First-principles data

gas-phase silyl group transfer between AlCl₃ and SiH₂Cl₂ producing Al(SiHCl₂)Cl₂ and HCl | ωB97X-D3(BJ) | ΔS of reaction at 1 bar and 298 K: 7.4 J/(mol K) | ΔZPE_rxn: -6.1 kJ/mol
w-GaN:Gd with Gd at 16.7% of cation sites, (0001) thin film, +2% epitaxial strain, one Ga₄₀Gd₈N₄₈ SQS supercell, lowest unconstrained path found for ferroelectric switching of 48 f.u. | LDA (remark: not checked against measurements) | polarisation switching barrier: 81.3 meV per formula unit
aluminum oxide (Al₂O₃) in R-3c, corundum prototype, stretched to equal strain along both in-plane axes of (10-10), perpendicular strain optimized | GGA-PBEsol (remark: past the first instability in r2SCAN) | average in-plane true stress at 11.5% biaxial strain: 23.5 GPa | average in-plane true stress at 12% biaxial strain: 14.7 GPa
Sr-doped orthorhombic Pbcn HfO₂ with 3.12% of cation sites doped and charge-compensating O vacancies on 1.56% of O sites, εxx = εyy = -2% referred to the polar phase's (001) plane, this phase's own lowest-energy orientation, one SQS realization, Hf₃₁SrO₆₃ | GGA-PBEsol (remark: not checked against measurements) | short lattice constant of the pseudocubic cell: 4.922 Å | intermediate-length cell edge in the pseudocubic setting: 5.135 Å | longest edge of the pseudocubic cell: 5.693 Å